Calculated properties

Calculations on Ru(acac)3 adsorbate on a clean Mo(110) slab (coverage 0.65 per nm², intact) with vdW-DF2 (remark: partly dissociated, with a bond stretched by over 18%; at best metastable, as a reacted form is lower in r2SCAN+rVV10) yield a shortest bond from adsorbate Ru to surface Mo of 2.71 Å.